compound  case  method  remark  result
(001) face of silicon (2×1 structure, rest of the surface covered with H)  band of the Ge-H stretch of GeH bonded to three Si (one mode per cell) at the reacting site after the step Cl* + H* → HCl(g) (with one atom from each of two neighbouring top atoms that aren't dimerised (SiH-Cl and GeH-H); each site atom also has an outer H), cell covering 2.4 square nanometres  DFT (PBEsol)  not checked against measurements; the product may have lower forms  infrared band strength per cell for out-of-plane polarisation 20 km/mol
otherwise H-passivated (110) surface of Ge  band of the Si-C stretch of CH3 bonded to Si (mixed with the wag of SiH2 bonded to C and Ge; one mode per cell) at the reacting site after the step SiH3CH3(g) → SiH2CH3* + H* (at two bonded surface atoms (bare Ge and bare Ge)), cell covering 1.4 square nanometres  DFT (PBEsol)  not checked against measurements; the product may have lower forms  infrared band strength per cell for out-of-plane polarisation 17 km/mol
amorphous SiO2 with 4.1 OH per nm²  band of the scissor of CH2 bonded to C and N (mixed with the antisymmetric deformation of CH3 bonded to C; the lower in wavenumber of 2 such; one mode per cell) at the reacting site before the step O-H* + O-Hf(NEtMe)3* → (O)2Hf(NEtMe)2* + HNEtMe (earlier: Hf(NEtMe)4 binds at O-H and loses NEtMe as HNEtMe), 1.5 nm² cell  DFT (PBEsol)  not checked against measurements; one small patch, and a learned potential made the glass  infrared band strength per cell for out-of-plane polarisation 0.2 km/mol
GaN(0001) covered by 3/4 ML OH + 1/4 ML H₂O at Ga atop sites  band of the torsion of OH2 bonded to Ga (the 2nd highest in wavenumber of 3 such; one mode per cell), cell covering 1.0 square nanometres  rev-vdW-DF2  not checked against measurements; the slab has an unscreened polarization field  infrared band strength per cell for out-of-plane polarisation 0.0 km/mol
clean Ru(0001)  band of the Ru-C stretch of CH bonded to two C and Ru (mixed with the skeletal bend at CH bonded to two C and Ru; the higher in wavenumber of 2 such; one mode per cell) at the reacting site after the step aniline → NHPh* + H* (aniline dissociates at a bond to H), cell covering 1.0 square nanometres  DFT (PBEsol)  not checked against measurements; the product may have lower forms  infrared band strength per cell for out-of-plane polarisation 0.0 km/mol
amorphous Si₂N₂O with 1.7 NH₂/nm², 3.4 OH/nm² and 3.4 NH/nm²  band of the rock of NH2 bonded to Si (mixed with the bend of OH bonded to Si; the lower in wavenumber of 2 such; one mode per cell), cell covering 1.2 square nanometres  DFT (PBEsol)  not checked against measurements; one small patch, and a learned potential made the glass; rough, from few k-points  infrared intensity per cell, sum of the two in-plane polarizations 180 km/mol
bare AlN(10-10)  band of the rock of CH3 bonded to N (the 2nd highest in wavenumber of 4 such; one mode per cell) at the reacting site after the step SiMe3(NMe2) → SiMe3* + NMe2*, 0.9 nm² cell  DFT (PBEsol)  not checked against measurements; the product may have lower forms  infrared band strength per cell for out-of-plane polarisation 0.8 km/mol
hydroxylated monoclinic HfO2(-111), with 2.3 terminal OH and 2.3 bridging OH per nm²  band of the C-O stretch of CO bonded to Mo (the higher in wavenumber of 2 such; one mode per cell) at the reacting site after the step Mo(CO)6 → Mo(CO)5* + CO, 1.3 nm² cell  r2SCAN+rVV10  not checked against measurements; the product may have lower forms  infrared band strength per cell for out-of-plane polarisation 160 km/mol
hydroxyl-terminated α-Al₂O₃(0001) (15.3 μ-OH/nm²)  band of the O-C stretch of CH3 bonded to O (mixed with the rock of CH3 bonded to O; the higher in wavenumber of 2 such; one mode per cell) at the reacting site after the step O-H* + Hf(OMe)4 → O-Hf(OMe)3* + MeOH, cell covering 1.4 square nanometres  DFT (PBEsol)  not checked against measurements; the product may have lower forms  infrared band strength per cell for out-of-plane polarisation 78 km/mol
β-Si3N4(0001) with 6.0 NH2 and 6.0 NH per nm²  band of the antisymmetric N-H stretch of weakly hydrogen-bonded NH2 bonded to Si (7 modes per cell) at the reacting site before the step N-H* + MoCl5 → N-MoCl4* + HCl, 1.5 nm² cell  r2SCAN+rVV10  not checked against measurements  infrared band strength per cell for out-of-plane polarisation 26 km/mol
hydroxylated monoclinic ZrO2(-111), with 2.3 terminal OH, 2.3 bridging OH and 2.3 H2O per nm²  band of the bend of OH bonded to two Zr (the higher in wavenumber of 2 such; 3 modes per cell), 1.3 nm² cell  rev-vdW-DF2  not checked against measurements  infrared band strength per cell for out-of-plane polarisation 9.2 km/mol